ordered AlAs0.5Sb0.5 in P-4m2, tetragonal was studied in PBE, where its calculated bandgap equals 0.71 eV.

A (11-20) slab of Cl2CuNa in P3m1, trigonal (film thickness 6.1 Å) was studied in HSE06, where its calculated bandgap equals 3.85 eV.